We ran DD-r2SCANH with spin-orbit coupling on Sr2H2IBr in P4/nmm and found that its computed electronic band gap is 5.34 eV.